Simulation summary

Calculations on potassium yttrium telluride (KYTe₂) (#164) with AM05 yield an E_f of -1.4 eV per atom.